First-principles data

r2SCAN run on VMg2SbO6 (space group R3, No. 146), absolute temperature 600 K finished: κ_ph = 5.6 W m-1 K-1, lattice thermal conductivity without isotope scattering = 5.6 W m-1 K-1, lattice thermal conductivity of a polycrystal with 100 nm grains = 4.3 W m-1 K-1, lattice thermal diffusivity (D_lat) = 1.6 mm²/s, isochoric volumetric heat capacity = 3.62 MJ/(m³ K), mode-heat-capacity-weighted average anharmonic linewidth as a percentage of frequency = 2.8